DFT results

When the reaction MoO2Cl2 → MoO2Cl* + Cl* at a full inhibitor layer of ethanethiol (bound by EtSH → C2H5S* + ½ H2; 5.0 per nm²), less one molecule per cell, on bare TiN(100) surface (1.78 nm² surface unit cell, gas-phase pressure of 10 Pa) is calculated with transition-state theory on optB88-vdW//r2SCAN+rVV10 (remark: not checked against measurements; from a constrained structure, not a true saddle; its electronic state is in doubt; other bonds change too; the inhibitors move aside, over an unknown barrier; with estimated vibrations), the log10 of the reverse rate constant in s⁻¹ (400 °C) is 7.0.
We ran transition-state theory on optB88-vdW//r2SCAN+rVV10 on the reaction [C2H5O]* + Hf(NMe2)4 → NMe2* + [C2H5O]Hf(NMe2)3 (Hf(NMe2)4 = tetrakis(dimethylamido)hafnium) at a full inhibitor layer of ethanol (bound by EtOH + OH* → C2H5O* + H2O; 5.4 per nm²) on amorphous Al2O3 with 7.2 OH/nm² (1.11 nm² surface unit cell, gas-phase pressure of 10 Pa) (remark: not checked against measurements; from a constrained structure, not a true saddle; in the adsorbed product the ligand only bridges to the surface; one patch of a glass that a learned potential made; the products lie above the transition state; the slab has a lower form; with estimated vibrations) and found that its log10 of the reverse rate constant in s⁻¹ (250 °C) is 10.0.
When the reaction MoCl5 → MoCl4* + Cl* at a full inhibitor layer of trichloro(propyl)silane (bound by Si(nPr)Cl3 → SiC3H7* + 3 Cl*; 1.3 per nm²) on bare W(110) (1.48 nm² cell, gas at 10 Pa) is calculated with transition-state theory on rev-vdW-DF2//r2SCAN+rVV10 (remark: not checked against measurements; from a constrained structure, not a true saddle; its electronic state is in doubt; other bonds change too; the inhibitors move aside, over an unknown barrier; with estimated vibrations), the log10 of the reverse rate constant in s⁻¹ (400 °C) is 11.0.
When the reaction MoCl4* + H2 → MoHCl3* + HCl on amorphous Si3N4 surface with 4.3 NH2 and 4.3 NH groups per nm² after MoCl5 reacts with N-H* to form N-MoCl4* and release HCl (1.16 nm² surface unit cell, gas-phase pressure of 10 Pa) is calculated with transition-state theory on rev-vdW-DF2//r2SCAN+rVV10 (remark: not checked against measurements; its edge-sharing tetrahedra may be unusually reactive; one patch of a glass that a learned potential made; the adsorbed by-product has given its proton to another atom; the precursor's own reaction is doubtful; the slab has a lower form), the log10 of the reverse rate constant in s⁻¹ (250 °C) is 10.6.
When the reaction [C2H4S]H* + RuO4 → [C2H4S]ORuO2(OH)* at a full inhibitor layer of ethanethiol (bound by EtSH → C2H5S* + ½ H2; 6.1 per nm²) on bare Cu(111) (1.48 nm² cell, gas at 10 Pa) is calculated with transition-state theory on rev-vdW-DF2//r2SCAN+rVV10 (remark: not checked against measurements; a product has no bond to the surface, and might desorb; each molecule is taken to wait as the bound ion; other bonds change too; with estimated vibrations), the log10 of the reverse rate constant in s⁻¹ (250 °C) is -2.0.
When the reaction MoO2Cl2 → MoO2Cl* + Cl* at a full inhibitor layer of acetic acid (bound by AcOH → C2H3O2* + ½ H2; 7.6 per nm²) on bare (0001) face of ruthenium (1.57 nm² surface unit cell, gas-phase pressure of 10 Pa) is calculated with transition-state theory on r2SCAN+rVV10 (remark: not checked against measurements; the inhibitors move aside, over an unknown barrier; with estimated vibrations), the log10 of the reverse rate constant in s⁻¹ (400 °C) is 8.7.
When the reaction O-H* + HfCp(NMe2)3 → O-Hf(C5H5)(NMe2)2* + HNMe2 (HfCp(NMe2)3 = (cyclopentadienyl)tris(dimethylamido)hafnium) at a full inhibitor layer of bis(dimethylamino)dimethylsilane (bound by SiMe2(NMe2)2 + H* → SiC4H12N* + C2H7N; 2.1 per nm²) on amorphous SiO2 with 4.1 OH/nm² (1.45 nm² surface unit cell, gas-phase pressure of 10 Pa) is calculated with transition-state theory on ωB97M-V//r2SCAN+rVV10 (remark: not checked against measurements; an unconfirmed saddle; includes a rearrangement of the surface; one patch of a glass that a learned potential made; the slab has a lower form; with estimated vibrations), the log10 of the reverse rate constant in s⁻¹ (250 °C) is 3.8.
We ran transition-state theory on ωB97M-V//r2SCAN+rVV10 on the reaction [C4H9O3P]H* + Hf(OtBu)4 → [C4H9O3P]Hf(OtBu)3* + tBuOH (Hf(OtBu)4 = tetrakis(tert-butoxo)hafnium) at a full inhibitor layer of butylphosphonic acid (bound by BuPO3H2 + OH* → PC4H10O3* + H2O; 3.3 per nm²), less one molecule per cell, on amorphous HfO2 with 6.7 OH/nm² (1.19 nm² surface unit cell, gas-phase pressure of 10 Pa) (remark: not checked against measurements; one patch of a glass that a learned potential made; other bonds change too; with estimated vibrations) and found that its log10 of the reverse rate constant in s⁻¹ (250 °C) is 7.2, its Arrhenius activation energy of desorption of the gaseous product (250 °C) is 0.78 eV and its log10 of the rate constant of desorption of the gaseous product in s⁻¹ (250 °C) is 11.6.
When the reaction Si(nPr)(OMe)3 → SiC5H13O2* + CH2O* + H* (in which further bonds part too; Si(nPr)(OMe)3 = trimethoxy(propyl)silane) on bare (110) face of molybdenum (1.12 nm² surface unit cell, gas-phase pressure of 10 Pa) is calculated with transition-state theory on rev-vdW-DF2//r2SCAN+rVV10 (remark: this method missed its lab check on sticking probabilities; other bonds change too; with estimated vibrations), the log10 of the reverse rate constant in s⁻¹ (250 °C) is -3.5.